Compound  Case  Functional  Remark  Result
clean Cu(111)  reaction Hf(NMe2)4 → C8H23HfN4* + H* (by C-H scission; Hf(NMe2)4 = tetrakis(dimethylamido)hafnium) at a full inhibitor layer of isopropanol (bound by iPrOH → C3H7O* + ½ H2; 3.4 per nm²), A = 1.48 nm², P = 10 Pa  transition-state theory on rev-vdW-DF2//r2SCAN+rVV10  not checked against measurements; assumes that the H is carried off; with estimated vibrations  log10 of net reaction events per site per second at 150 °C, disregarding competing reactions -15.5; log10 of net reaction events per site per second at 250 °C, disregarding competing reactions -13.6; log10 of net reaction events per site per second at 350 °C, disregarding competing reactions -12.3
amorphous Ta2O5 with 4.7 OH per nm²  reaction O-H* + Ru(PhEt)(Et-chd) → O-Ru(PhEt)(Et-chd·H)* (Ru(PhEt)(Et-chd) = (1-ethyl-1,4-cyclohexadiene)(ethylbenzene)ruthenium), 1.27 nm² cell, gas at 10 Pa  transition-state theory on ωB97M-V//r2SCAN+rVV10  r2SCAN+rVV10 missed its lab check on sticking probabilities; a lower path may exist; a structure isn't fully relaxed; one patch of a glass that a learned potential made; the path runs on past a lower product; the product can fall back, so it assumes a further step that takes 1 s; the slab has a lower form  log10 of net reaction events per site per second at 150 °C, disregarding competing reactions -7.6; log10 of net reaction events per site per second at 250 °C, disregarding competing reactions -6.9; log10 of net reaction events per site per second at 350 °C, disregarding competing reactions -8.3; log10 of net reaction events per site per second at 450 °C, disregarding competing reactions -9.4
clean Ru(0001)  reaction [C2H5S]* + Hf(NMe2)4 → NMe2* + [C2H5S]Hf(NMe2)3 (Hf(NMe2)4 = tetrakis(dimethylamido)hafnium) at a full inhibitor layer of diethyl disulfide (bound by Et2S2 → 2 C2H5S*; 2.5 per nm²), A = 1.57 nm², P = 10 Pa  transition-state theory on r2SCAN+rVV10  not checked against measurements; from a constrained structure, not a true saddle; the separated products may be too high; with estimated vibrations  log10 of net reaction events per site per second at 150 °C, disregarding competing reactions -20.4; log10 of net reaction events per site per second at 250 °C, disregarding competing reactions -16.6; log10 of net reaction events per site per second at 350 °C, disregarding competing reactions -14.9
β-Si3N4(0001) slab carrying 6.0 OH and 6.0 NH surface groups per nm²  reaction O-H* + Ru(EtCp)(dmpd) → O-Ru(dmpd)* + EtCpH (Ru(EtCp)(dmpd) = (2,4-dimethylpentadienyl)(ethylcyclopentadienyl)ruthenium), A = 1.50 nm², P = 10 Pa  transition-state theory on rev-vdW-DF2//r2SCAN+rVV10  this method missed its lab check on sticking probabilities; the slab has a lower form  log10 of net reaction events per site per second at 150 °C, disregarding competing reactions -13.0; log10 of net reaction events per site per second at 250 °C, disregarding competing reactions -9.6; log10 of net reaction events per site per second at 350 °C, disregarding competing reactions -7.7; log10 of net reaction events per site per second at 450 °C, disregarding competing reactions -6.7